Calculated properties

We ran r2SCAN on Ir diffusion via vacancies in OsAl (#221) (on the Os sublattice, in a pair with one Os vacancy) (remark: not checked against measurements) and found that its solute-vacancy binding energy (positive if they attract) is 0.09 eV. When Bi diffusion via vacancies in WC (#187) (on the C sublattice, in a pair with one C vacancy) is calculated with PBEsol on r2SCAN geometries (remark: not checked against measurements), the solute-vacancy binding energy (positive if they attract) is 0.33 eV. When Fe diffusion via vacancies in Ni2Al3 (#164) (on the Al sublattice, in a pair with one Al vacancy) is calculated with PBEsol on r2SCAN geometries (remark: not checked against measurements), the solute-vacancy binding energy (positive if they attract) is 0.10 eV. When Ag diffusion via vacancies in NiSi2 (#225) (from substitutional Ag on the Ni sublattice plus an Ni vacancy, the most stable pair having Ag on an Si site) is calculated with RPBE on r2SCAN geometries (remark: not checked against measurements; the host rearranges differently round the pair and the lone vacancy), the solute-vacancy binding energy (positive if they attract) is 0.86 eV. We ran r2SCAN on In diffusion via vacancies in IrO2 (#136) (on the Ir sublattice, in a pair with one Ir vacancy) (remark: not checked against measurements) and found that its solute-vacancy binding energy (positive if they attract) is 0.03 eV. When Hf diffusion via vacancies in RuTi (#221) (from substitutional Hf on the Ru sublattice plus an Ru vacancy, the most stable pair having Hf on an Ti site) is calculated with RPBE on r2SCAN geometries (remark: not checked against measurements; a structure wasn't relaxed in its final electronic state; may not be converged with the cell's size; the host rearranges differently round the pair and the lone vacancy), the solute-vacancy binding energy (positive if they attract) is 0.89 eV. When Pt migration by the vacancy mechanism in Ti3SiC2 (P63/mmc) (on Si's site, paired with a vacancy of Si) is calculated with RPBE on r2SCAN geometries (remark: not checked against measurements), the solute-vacancy binding energy (positive if they attract) is 0.01 eV. When Hf diffusion via vacancies in TiC (#225) (on the Ti sublattice, in a pair with one Ti vacancy) is calculated with optB86b-vdW on r2SCAN geometries (remark: not checked against measurements), the solute-vacancy binding energy (positive if they attract) is 0.11 eV. We ran r2SCAN on Ta diffusion via vacancies in TiSi2 (#63) (on the Ti site, paired with a V_Ti, axes a < c < b) (remark: not checked against measurements) and found that its solute-vacancy binding energy (positive if they attract) is 0.18 eV. When Si diffusion via vacancies in RhAl (#221) (from substitutional Si on the Rh sublattice plus an Rh vacancy, the most stable pair having Si on an Al site) is calculated with RPBE on r2SCAN geometries (remark: not checked against measurements; a lower resting form in this method isn't counted; the host rearranges differently round the pair and the lone vacancy), the solute-vacancy binding energy (positive if they attract) is 0.02 eV. When Ge migration by the vacancy mechanism in HfN (Fm-3m) (on N's site, paired with a vacancy of N) is calculated with PBEsol on r2SCAN geometries (remark: not checked against measurements), the solute-vacancy binding energy (positive if they attract) is 0.20 eV. When Ag diffusion via vacancies in MoC (#187) (on the Mo sublattice, in a pair with one Mo vacancy) is calculated with optB86b-vdW on r2SCAN geometries (remark: not checked against measurements), the solute-vacancy binding energy (positive if they attract) is 0.93 eV. When Si diffusion via vacancies in Mo2C (#60) (on the Mo site, paired with a V_Mo, axes a < c < b) is calculated with PBEsol on r2SCAN geometries (remark: not checked against measurements), the solute-vacancy binding energy (positive if they attract) is 0.58 eV. When La diffusion via vacancies in IrAl (#221) (on the Al sublattice, in a pair with one Al vacancy) is calculated with RPBE on r2SCAN geometries (remark: not checked against measurements), the solute-vacancy binding energy (positive if they attract) is 0.23 eV. We ran r2SCAN on Bi diffusion via vacancies in TiAlN2 (#141) (ordered-alloy cell, substitutional defect at N as a complex with a N monovacancy) (remark: not checked against measurements) and found that its solute-vacancy binding energy (positive if they attract) is 1.32 eV. When K migration by the vacancy mechanism in Pd2Si (P-62m) (on Pd's site, paired with a vacancy of Pd) is calculated with r2SCAN (remark: not checked against measurements; the host rearranges differently round the pair and the lone vacancy), the solute-vacancy binding energy (positive if they attract) is 0.52 eV. We ran r2SCAN on Ca migration by the vacancy mechanism in RuSi (Pm-3m) (on Ru's site, paired with a vacancy of Ru) (remark: not checked against measurements; may not be converged with the cell's size) and found that its solute-vacancy binding energy (positive if they attract) is 0.48 eV. When Co diffusion via vacancies in CuAl2 (#140) (from substitutional Co on the Al sublattice plus an Al vacancy, the most stable pair having Co on an Cu site) is calculated with PBEsol on r2SCAN geometries (remark: not checked against measurements; the host rearranges differently round the pair and the lone vacancy), the solute-vacancy binding energy (positive if they attract) is 0.55 eV. When Sc diffusion via vacancies in Ru2Al3 (#139) (on the Al sublattice, in a pair with one Al vacancy) is calculated with RPBE on r2SCAN geometries (remark: not checked against measurements), the solute-vacancy binding energy (positive if they attract) is 0.08 eV. We ran PBEsol on r2SCAN geometries on Au diffusion via vacancies in NbC (#225) (on the Nb sublattice, in a pair with one Nb vacancy) (remark: not checked against measurements; the ideal crystal is unstable in this method; the host rearranges differently round the pair and the lone vacancy) and found that its solute-vacancy binding energy (positive if they attract) is 1.35 eV. When Pt migration by the vacancy mechanism in Ti2AlN (P63/mmc) (on Al's site, paired with a vacancy of Al) is calculated with PBEsol on r2SCAN geometries (remark: not checked against measurements), the solute-vacancy binding energy (positive if they attract) is 0.02 eV. We ran PBEsol on r2SCAN geometries on Ga migration by the vacancy mechanism in ZrSi2 (Cmcm) (on Si's site, paired with a vacancy of Si, axes c < a < b) (remark: not checked against measurements) and found that its solute-vacancy binding energy (positive if they attract) is -0.09 eV. When W migration by the vacancy mechanism in TaB2 (P6/mmm) (on Ta's site, paired with a vacancy of Ta) is calculated with r2SCAN (remark: not checked against measurements; the ideal crystal is unstable in this method), the solute-vacancy binding energy (positive if they attract) is 0.12 eV.